First-principles data

At the DFT-PBEsol level, LaPtSi2 (space group Cmcm) shows an average volume per atom of 19 A^3/atom.

At the DFT-PBEsol level, a (001)-oriented surface of VCoSi (space group Pnma) (6.8 Å thick film) shows a work function of 4.5 eV.

According to DFT-PBEsol, a neutral hydrogen interstitial (H_i) in Ti5P3 (space group P6_3/mcm) (32 atoms per supercell) has a near-Fermi-level density of states (DOS, window half-width ≈ 0.4 eV) of 0.840 states/eV per atom.

According to MACE-MPA-0+D3(BJ) (machine-learned potential), a (001)-oriented surface of cristobalite-type germanium(IV) oxide (space group P4_12_12) (7.2 Å thick film) has a surface energy σ of 1.5 J m⁻².

According to PET-OMAD-S (machine-learned potential), Hf5NbRu4 (space group P4/mmm) (remark: without LO-TO splitting) has a top zone-centre optical mode of 217 1/cm.

According to DD-RSH-CAM, CsTaP2O8 (space group C2/m) has a computed max. energy gap near EF of 7.606 eV and a computed occupied-unoccupied gap of 7.606 eV.

At the r²SCAN+D3(BJ) level, Ga substituting for Zn in Sr2ZnO3 (space group C2/c) (1 in 4) shows a computed max. energy gap near EF of 2.376 eV and a computed occupied-unoccupied gap of 0.000 eV.

According to hybrid DFT (HSE06), the (001) surface of RbSb2Se4 (space group P-1) (9.3 Å film) has an ionization potential of 5.6 eV.